compound; symmetry; case; functional; remark; energy difference ΔE with respect to the Pmm2 ordered configuration [meV per atom]
AlPb2NbO6; Amm2; Amm2 order with 67% unlike pairs; rev-vdW-DF2; doubtful: it includes the strain energy of another functional's geometry; 15.07
Pb2ZrTiO6; I4mm; -; GGA-PBE; -; 3.760